Computed values

crystal  space group  system  functional  remark  top optical phonon [cm⁻¹]
L12 PtPd₃  -  -1% biaxial strain parallel to (001)  optB86b-vdW  without LO-TO splitting  223
Mo₂IrNiCu₂Al₂  P4̄m2, no. 115  -  PBEsol  without LO-TO splitting  336